Calculated properties

1. InGa2PSb2 in P3m1, at 4 GPa: PBEsol density of states within about 0.2 eV of the Fermi energy 0.091 states/eV per atom
2. TiWPtAl3 in Amm2: WC density of states within about 0.2 eV of the Fermi energy 0.363 states/eV per atom
3. MAX-phase Mo2GaC, (0001) in-plane biaxial strain of +2%, no out-of-plane cell relaxation: r2SCAN density of states within about 0.2 eV of the Fermi energy 0.567 states/eV per atom, strain energy per atom 13.05 meV atom⁻¹, mean in-plane normal stress in the tension-positive convention 7.597 GPa
4. Al3BN2Sb2 in P3m1: PBEsol density of states within about 0.2 eV of the Fermi energy 0.191 states/eV per atom
5. Pd4Ni in I4/mmm, -1% uniaxial strain along [110]: LDA density of states within about 0.2 eV of the Fermi energy 1.799 states/eV per atom, spin polarization near EF -35.04 %, highest spin moment of any atom 0.816 μB
6. Mo4CoSi in I422: r2SCAN density of states within about 0.2 eV of the Fermi energy 0.943 states/eV per atom, polarization-averaged intraband plasma energy 3.028 eV, Drude ħω_p (ab-plane component) 3.072 eV, free-carrier plasma energy in the c direction 2.938 eV, orientationally averaged ρλ figure of merit 14.08 10⁻¹⁶ Ω m², product of resistivity and electron mean free path in the ab plane 14.18 10⁻¹⁶ Ω m²
7. BaMg2CdGa in I4mm: AM05 density of states within about 0.2 eV of the Fermi energy 0.650 states/eV per atom
8. BaPtGa2 in R-3m: vdW-DF3-opt2 density of states within about 0.2 eV of the Fermi energy 0.811 states/eV per atom, ⟨vF⟩ 4.461 10⁵ m/s